Task: estimate the r2SCAN+U result for SrLaCoO4 (I4mm).
Answer: mass density 6.53 g cm⁻³

Q: What does Boltzmann equation in the hybrid HSE06 give for monoclinic Cu2CoSiO5 (C2/m) (temperature: 300) (remark: without scattering by spins)?
A: The average lattice thermal conductivity at room temperature from the Boltzmann transport equation (HSE06) is 2.92 W/(m K), the HSE06-BTE phonon thermal conductivity at room temperature, minimised over all directions is 1.69 W/(m K) and the ratio of maximum to minimum directional lattice thermal conductivity at room temperature from the Boltzmann transport equation with HSE06 is 2.53.

Task: estimate the DFT-r2SCAN result for triclinic SrCl4 (P-1).
Answer: modulus of rigidity 5 GPa and E 14 GPa

Q: What does strained cells' stresses (r2SCAN) give for tetradymite-type Sb2Te2S (R-3m) (temperature: 600, bands: hse06, carriers: electrons, doping: 19)?
A: The longitudinal elastic constant cl (input to AMSET) is 41 GPa.

Q: What does HSE06+D3 give for trigonal GaSiTe3 (P-31m)?
A: The theoretical smallest direct gap is 0.67 eV, the theoretical band gap in the presence of spin-orbit coupling is 0.13 eV, the mass density is 5.88 g cm⁻³ and the ΔE vs. competing phases is 23 meV/atom.

Task: estimate the r2SCAN+rVV10 result for the (0 1 1) surface plane of triclinic Hg3Bi4Sb2 (P-1).
Answer: work function φ 4.22 eV

Q: What does DFT-r2SCAN give for the (0 0 1) surface plane of tetragonal CaMnPF (P4/nmm) (remark: may be polar)?
A: The γ_surf is 1.10 J/m2.

Q: What does r2SCAN+rVV10 give for CoTe (P63/mmc)?
A: The formation energy is -0.06 eV per atom.
As measured, it has a formation enthalpy of -38 kJ/mol (298 K).